[DD-PBE0 on HSE06 geometries] monoclinic zirconium dioxide [#14], vacant O site next to a Sr-on-Zr substitution, charge -1, spin 1/2, on the O site with 3 Zr at a mean 2.09 Å, about C1 symmetry, nucleus: Sr with 6 O at 2.29 to 2.53 Å, part of the defect, 3.78 Å from the atom with the most spin (remark: the isotropic part lacks core polarization): isotropic HFC of ⁸⁷Sr = -54.3 MHz, b(⁸⁷Sr) (hyperfine convention A∥ = a + 2b) = -6.06 MHz